Simulation summary

- 6-layer WS2 slab with layer registry AbA BcB CaC AbA CaC BcB, anions in capitals, anion positions in capital letters, lowest atomic plane first: rev-vdW-DF2 (remark: not checked against measurements) valence band maximum relative to the vacuum above -5.269 eV, conduction band minimum relative to the vacuum above -4.241 eV
- bilayer of MoSiGeN4 (N-Ge-N-Mo-N-Si-N from the bottom) on MoSiGeN4 (N-Si-N-Mo-N-Ge-N from the bottom) in AbBcBbA CbBaBbC stacking, anion positions in capital letters, lowest atomic plane first: LDA (remark: not checked against measurements) valence band maximum relative to the vacuum above -5.284 eV, conduction band minimum relative to the vacuum above -4.037 eV
- pair of identically oriented GaS monolayers stacked as AbbA BccB, biaxially strained by -2%, stacking written from the bottom layer up, anion sites capitalized: optB86b-vdW (remark: not checked against measurements) valence band maximum relative to the vacuum above -6.251 eV, conduction band minimum relative to the vacuum above -3.972 eV
- bilayer of BiTeBr (Br-Bi-Te from the bottom) on BiTeBr (Te-Bi-Br from the bottom) in AbC AbC stacking, anion positions in capital letters, lowest atomic plane first: r2SCAN+rVV10 (remark: not checked against measurements) valence band maximum relative to the vacuum above (at 0.20 of the way from Γ to K) -5.948 eV, share of the valence band maximum on layer 1 from the bottom 50 %, share of the valence band maximum on layer 2 from the bottom 50 %, conduction band minimum relative to the vacuum above (at Γ) -4.093 eV, share of the conduction band minimum on layer 1 from the bottom 50 %, share of the conduction band minimum on layer 2 from the bottom 50 %
- an antiparallel bilayer of CdI2-type ZnBr2 on ZrSe2 in AbC AcB stacking, sites lettered from the bottom, anions in capitals, strained to a common lattice: optB86b-vdW (remark: not checked against measurements) valence band maximum relative to the vacuum above -5.542 eV, conduction band minimum relative to the vacuum above -5.173 eV
- bilayer of GaSe-type GaInS2 (S-In-Ga-S from the bottom) on HfSe2 in AbC AbbA stacking, stacking notation starts at the bottom, capitals mark anions, common in-plane lattice imposed on the layers: rev-vdW-DF2 (remark: not checked against measurements) valence band maximum relative to the vacuum above -5.368 eV, conduction band minimum relative to the vacuum above -4.881 eV
- bilayer of α-In2Se3-type Al2Te3 (fourfold side up) on α-In2Se3-type Al2Te3 (fourfold side down) in AbBcA CaBbC stacking, anion positions in capital letters, lowest atomic plane first: r2SCAN+rVV10 (remark: not checked against measurements) valence band maximum relative to the vacuum above (at 0.30 of the way from Γ to M) -4.395 eV, share of the valence band maximum on layer 1 from the bottom 50 %, share of the valence band maximum on layer 2 from the bottom 50 %, conduction band minimum relative to the vacuum above (at M) -3.394 eV, share of the conduction band minimum on layer 1 from the bottom 50 %, share of the conduction band minimum on layer 2 from the bottom 50 %
- 3-layer stack of α-In2Se3-type Ga2Se3 (fourfold side down) in AbBcA BcCaB CaAbC stacking, anion positions in capital letters, lowest atomic plane first: rev-vdW-DF2 (remark: not checked against measurements; rough, as the gap is nearly or fully closed) valence band maximum relative to the vacuum above -6.182 eV, conduction band minimum relative to the vacuum above -6.330 eV
- Al2Se2Te monolayer, α-In2Se3 structure, selenium-aluminum-selenium-aluminum-tellurium from the bottom, polar initial geometry, 4-coordinated metal lower and 6-coordinated metal upper, then relaxed: r2SCAN+rVV10 (remark: not checked against measurements) valence band maximum relative to the vacuum above (at Γ) -5.416 eV, conduction band minimum relative to the vacuum above (at Γ) -4.730 eV
- bilayer of WSiGeN4 (N-Si-N-W-N-Ge-N from the bottom) on MoSi2N4 in AbBcBbA CbBaBbC stacking, stacking notation starts at the bottom, capitals mark anions, common in-plane lattice imposed on the layers: HSE06 on r2SCAN+rVV10 geometries (remark: not checked against measurements) valence band maximum relative to the vacuum above (at Γ) -6.001 eV, share of the valence band maximum on layer 1 from the bottom 1 %, share of the valence band maximum on layer 2 from the bottom 99 %, conduction band minimum relative to the vacuum above (at K) -4.183 eV, share of the conduction band minimum on layer 1 from the bottom 100 %, share of the conduction band minimum on layer 2 from the bottom 0.00 %
- 6L MoS2 (AbA/BcB/CaC/AbA/CaC/AbA), anion positions in capital letters, lowest atomic plane first: HSE06 on r2SCAN+rVV10 geometries (remark: not checked against measurements) valence band maximum relative to the vacuum above (at Γ) -5.776 eV, share of the valence band maximum on layer 1 from the bottom 1 %, share of the valence band maximum on layer 2 from the bottom 7 %, share of the valence band maximum on layer 3 from the bottom 25 %, share of the valence band maximum on layer 4 from the bottom 39 %, share of the valence band maximum on layer 5 from the bottom 23 %
- parallel bilayer of Bi2Se3 in AbCaB AbCaB stacking, anion positions in capital letters, lowest atomic plane first: r2SCAN+rVV10 (remark: not checked against measurements) valence band maximum relative to the vacuum above (at 0.08 of the way from Γ to K) -5.938 eV, share of the valence band maximum on layer 1 from the bottom 50 %, share of the valence band maximum on layer 2 from the bottom 50 %, conduction band minimum relative to the vacuum above (at Γ) -5.006 eV, share of the conduction band minimum on layer 1 from the bottom 50 %, share of the conduction band minimum on layer 2 from the bottom 50 %